Simulation summary

[r2SCAN+rVV10] tetragonal SrY4As4 [I4/mmm, #139]: formation energy = -1.59 eV/atom
[r2SCAN+rVV10] monoclinic ZrOF2·6H2O [P2/m, #10]: formation energy = -1.57 eV/atom
[r2SCAN+rVV10] tetragonal RaZnAsF [P4/nmm, #129]: formation energy = -2.06 eV/atom
[r2SCAN] monoclinic Ca(N3)2 [C2/c, #15]: formation energy = -0.15 eV/atom [measured: Ca(N3)2 (Fddd): formation enthalpy 3.5 kcal/mol (298 K)]
[r2SCAN] C15 CaRh2: formation energy = -0.44 eV/atom
[r2SCAN] NdAlO3 [R-3c]: formation energy = -3.58 eV/atom [measured: formation enthalpy -3.7189 eV/atom (perovskite, 298 K)]
[r2SCAN+rVV10] PbF4 [R-3c]: formation energy = -2.04 eV/atom [measured: PbF4 (I4/mmm): formation enthalpy -225 kcal/mol (298 K)]
[r2SCAN] Si2B3ON5 [Cm], no spin: formation energy = -1.53 eV/atom